PBEsol ΔSCF on HSE06 geometries gives an added Si atom (bonded to 1 O at 1.65 Å and 3 Si at 2.23 to 2.25 Å; 0.2 Å into the amorphous SiO2 from the interface) at Si on C's site (charge 0; 0.2 Å into the amorphous SiO2 from the interface) in a stack of heterostructure of SiO2 on 4H-SiC with (1-100) substrate orientation (remark: atoms' shifts narrowly missed their lab check; one small model of the interface; the frozen core made Si's shifts 12% too large in test molecules; includes this model's interface dipole) a Si 2p BE shift (reference: mean peak position inside defect-free 4H-SiC) of -1.07 eV, an initial-state (IS) core-level shift ΔEIS of Si 2p, with the mean binding energy inside defect-free 4H-SiC taken as zero of -1.07 eV and a final-state (FS) part of the silicon 2p photoemission line shift from the interior average of the 4H-SiC in the absence of the defect of 0.00 eV.
HSE06 ΔSCF predicts that a Si atom (bonded to 2 O at 1.65 to 1.66 Å and 2 Si at 2.30 to 2.32 Å; 2.5 Å from the defect's centre; 0.8 Å into the Si0.5Ge0.5 from the interface) at interstitial H (charge -1; 3.3 Å into the Si0.5Ge0.5 from the interface) in a stack of film of SiO2 on (001) Si0.5Ge0.5 fully strained to Si (remark: atoms' shifts narrowly missed their lab check; one small model of the interface; the alloy is an ordered stand-in; the frozen core made Si's shifts 12% too large in test molecules) has a change in the same atom's Si 2p binding energy on introducing the defect of -0.72 eV.
r²SCAN ΔSCF on HSE06 geometries predicts that a Si atom (bonded to 1 H at 1.48 Å, 2 Si at 2.32 to 2.33 Å and 1 Ge at 2.38 Å; bonded to the added H; 1.6 Å into the Si0.75Ge0.25 from the Si0.75Ge0.25/SiO2 interface at the channel's upper face) at a Si vacancy with added 2 H (charge 0; 2.5 Å into the Si0.75Ge0.25 from the Si0.75Ge0.25/SiO2 interface at the channel's upper face) in a stack of HfO2/SiO2 bilayer on (001)-oriented Si0.75Ge0.25 epitaxially strained to the Si lattice (remark: atoms' shifts narrowly missed their lab check; one small model of the interface; the alloy is an ordered stand-in; the frozen core made Si's shifts 12% too large in test molecules) has a change in the same atom's Si 2p binding energy on introducing the defect of -0.06 eV.
HSE06 ΔSCF predicts that a Si atom (bonded to 1 H at 1.48 Å and 3 O at 1.58 to 1.66 Å; bonded to the added H; 0.2 Å into the amorphous Al2O3 from the interface) at an O vacancy with added 2 H (charge 0; 0.8 Å into the amorphous Al2O3 from the interface) in a stack of amorphous Al2O3 on amorphous SiO2 (remark: atoms' shifts narrowly missed their lab check; one small model of the interface; the frozen core made Si's shifts 12% too large in test molecules; includes this model's interface dipole) has a core-level shift (CLS) of Si 2p from its mean binding energy inside the pristine (defect-free) amorphous SiO2 of -0.60 eV.
HSE06 ΔSCF gives a Si atom (bonded to 3 N at 1.71 to 1.80 Å and 1 Si at 2.26 Å; 2.3 Å from the defect's centre; 3.6 Å into the amorphous Si3N4 from the interface) at an N vacancy (charge -1; 3.2 Å into the amorphous Si3N4 from the interface) in a stack of Si3N4/Si(001) interface (remark: atoms' shifts narrowly missed their lab check; one small model of the interface; the frozen core made Si's shifts 12% too large in test molecules; includes this model's interface dipole) a binding-energy shift of the Si 2p photoemission line from its mean position in the defect-free Si interior of 1.20 eV.
r²SCAN ΔSCF on HSE06 geometries gives a Si atom (bonded to 1 O at 1.62 Å and 3 Si at 2.32 to 2.35 Å; bonded to the added O; 4.7 Å into the Si from the Si/SiO2 interface at the channel's upper face) at interstitial O (charge 0; 3.5 Å into the Si from the Si/SiO2 interface at the channel's upper face) in a stack of HfO2/SiO2 gate stack on Si(001) (remark: atoms' shifts narrowly missed their lab check; one small model of the interface; the frozen core made Si's shifts 12% too large in test molecules) a binding-energy shift of the Si 2p photoemission line from its mean position in the defect-free Si interior of 0.68 eV.
HSE06 ΔSCF predicts that a Si atom (bonded to 4 O at 1.57 to 1.70 Å; 3.5 Å from the defect's centre; 0.9 Å into the amorphous Hf0.5Zr0.5O2 from the SiO2/Hf0.5Zr0.5O2 interface nearest the channel's lower face) at an O vacancy (charge +2; 2.3 Å into the amorphous SiO2 from the SiO2/Hf0.5Zr0.5O2 interface nearest the channel's lower face) in a stack of Hf0.5Zr0.5O2/SiO2 gate stack on Si(001) (remark: atoms' shifts narrowly missed their lab check; one small model of the interface; includes a wider rearrangement of the stack; atoms move off their sites; the frozen core made Si's shifts 12% too large in test molecules) has a change in the same atom's Si 2p binding energy on introducing the defect of -0.25 eV.
PBEsol ΔSCF on HSE06 geometries predicts that a Si atom (bonded to 4 N at 1.69 to 1.89 Å; 2.8 Å from the defect's centre; 0.9 Å into the amorphous Si2N2O from the interface) at an N vacancy (charge +1; 3.2 Å into the amorphous Si2N2O from the interface) in a stack of Si2N2O on Si(001) (remark: atoms' shifts narrowly missed their lab check; one small model of the interface; the frozen core made Si's shifts 12% too large in test molecules; includes this model's interface dipole) has a binding-energy shift of the Si 2p photoemission line from its mean position in the defect-free Si interior of 2.88 eV, an initial-state term of the Si 2p XPS chemical shift, measured from the mean peak position within the Si layer of the defect-free model of 1.76 eV and a final-state relaxation part of the Si 2p chemical shift vs. the average line inside defect-free silicon of 1.12 eV.
r²SCAN ΔSCF on HSE06 geometries predicts that a Si atom (bonded to 3 O at 1.63 to 1.65 Å and 1 Si at 2.36 Å; 1.5 Å from the defect's centre; 4.3 Å into the amorphous SiO2 from the interface at the N face (000-1) of GaN) at an O vacancy (charge 0; 4.1 Å into the amorphous SiO2 from the interface at the N face (000-1) of GaN) in a stack of slab of GaN with SiO2-covered polar faces (remark: atoms' shifts narrowly missed their lab check; one small model of the interface; the frozen core made Si's shifts 12% too large in test molecules) has a core-level shift (CLS) of Si 2p from its mean binding energy inside the pristine (defect-free) amorphous SiO2 of -0.89 eV.
r²SCAN ΔSCF on HSE06 geometries predicts that a Si atom (bonded to 3 O at 1.58 to 1.62 Å and 1 Cl at 2.00 Å; bonded to the added Cl; 4.2 Å into the amorphous SiO2 from the interface) at a Si dangling bond (backed by three O) with added Cl (charge 0; 4.6 Å into the amorphous SiO2 from the interface) in a stack of film of SiO2 on (110) Si0.75Ge0.25 fully strained to Si (remark: atoms' shifts narrowly missed their lab check; one small model of the interface; the frozen core made Si's shifts 12% too large in test molecules) has a change in the same atom's Si 2p binding energy on introducing the defect of 0.54 eV.
HSE06 ΔSCF on r²SCAN geometries gives the Si–Al complex (SiHf–AlSi) in tetragonal HfSiO4 [I4_1/amd] (charge -1, atom: Si with 5 O at 1.70 to 1.91 Å and 1 Si at 2.55 Å, part of the defect) (remark: such values missed their lab check; the frozen core may make Si's shifts 10 to 20% too large) a change in silicon 2p binding energy from its perfect-crystal value of 1.87 eV.
PBEsol ΔSCF on r²SCAN geometries predicts that Pt on Si's site in zinc-blende SiGe [F-43m] (an ordered alloy, charge +2, atom: Si with 4 Ge at 2.39 to 2.42 Å, 4.0 Å from the defect) (remark: such values missed their lab check; one k-point can split like atoms by about 0.3 eV; the frozen core may make Si's shifts 10 to 20% too large; less sure, as charge may have moved towards the hole) has a change in silicon 2p binding energy from its perfect-crystal value of 0.37 eV.
HSE06 ΔSCF predicts that a Si atom (bonded to 4 Si at 2.35 to 2.37 Å; 4.1 Å from the defect's centre; 8.6 Å into the Si from the interface) at interstitial H (charge +1; 7.8 Å into the Si from the interface) in a stack of Al2O3/Si(001) interface (remark: atoms' shifts narrowly missed their lab check; one small model of the interface; the frozen core made Si's shifts 12% too large in test molecules) has a change in the same atom's Si 2p binding energy on introducing the defect of 0.38 eV.
HSE06 ΔSCF predicts that a Si atom (bonded to 1 O at 1.66 Å, 1 N at 1.73 Å and 2 Si at 2.33 to 2.37 Å; bonded to the added N; 0.6 Å into the Si from the interface) at a Si dangling bond (backed by two Si and one O) with added NH2 (charge 0; 0.4 Å into the amorphous HfO2 from the interface) in a stack of HfO2 on Si(001) (remark: atoms' shifts narrowly missed their lab check; one small model of the interface; the frozen core made Si's shifts 12% too large in test molecules) has a change in the same atom's Si 2p binding energy on introducing the defect of 0.21 eV.
r²SCAN ΔSCF on HSE06 geometries gives a Si atom (bonded to 4 N at 1.72 to 1.94 Å; 0.0 Å from the defect's centre; 0.6 Å into the amorphous Si3N4 from the interface at the N face (000-1) of GaN) at a Si dangling bond (backed by three N) (charge +1; 0.6 Å into the amorphous Si3N4 from the interface at the N face (000-1) of GaN) in a stack of slab of GaN with Si3N4-covered polar faces (remark: atoms' shifts narrowly missed their lab check; one small model of the interface; the frozen core made Si's shifts 12% too large in test molecules) a change in the same atom's Si 2p binding energy on introducing the defect of 0.97 eV.
HSE06 ΔSCF predicts that a Si atom (bonded to 1 O at 1.66 Å, 1 S at 2.12 Å and 2 Si at 2.34 to 2.35 Å; bonded to the added S; 1.2 Å into the Si from the interface) at a regular Si-Si bond with added S (charge 0; 0.9 Å into the Si from the interface) in a stack of SiO2/Si(001) structure after nitridation (remark: atoms' shifts narrowly missed their lab check; one small model of the interface; the frozen core made Si's shifts 12% too large in test molecules) has a change in the same atom's Si 2p binding energy on introducing the defect of 0.39 eV.